DFT results

1. BiTe2Br4 (P-1), I substitutional on Te (I_Te) (site 2 of 2), substitution level 1/8: MS-PBEl total magnetic moment per cell 0.999 μ_B, maximum spin magnetic moment on a single atom 0.255 μ_B
2. WO3 (P63cm), N substitutional on O (N_O) (next to 1 W), substitution level 1/18: HSE12 calculated largest spacing between adjacent energy levels near the Fermi level 1.879 eV, calculated E_gap (HOMO-LUMO) 1.879 eV, total magnetic moment per cell 1 μ_B, maximum spin magnetic moment on a single atom 0.575 μ_B [experiment: undoped WO3 (P21/c): band gap = 2.72 eV]
3. ordered Zr0.25Ti0.75Zn2 (P3m1), neutral Ti vacancy defect (v_Ti) (next to 4 Ti and 12 Zn), 36-atom cell, chemical potentials of the pure elements: MACE-MPA-0 (machine-learned potential) formation enthalpy 1.95 eV
4. In2Ga3As3Sb2 (Imm2), (100) slab, film thickness 6.3 Å: HSE06 calculated bandgap energy 0.76 eV
5. dittmarite-type KH2MnPO5, (100) slab, film thickness 5.7 Å: PBEsol (remark: not the ground state) total magnetic moment per atom 0.50 μ_B/atom
6. Cu2CdSiS2Se2 (Fmm2), (110) slab, film thickness 5.5 Å: MACE-MPA-0 (machine-learned potential) surface energy per unit area 0.29 J/m²
7. Fr4OCl2 (I4/mmm): HSE06 cell parameter a 5.916 angstrom, lattice parameter c 17.84 angstrom, density 5.209 g/cm³, average nearest-neighbor distance 3.106 angstrom, shortest interatomic contact 2.821 angstrom
8. HfFeGe (P4/nmm): HSE06 calculated bandgap energy 0.00 eV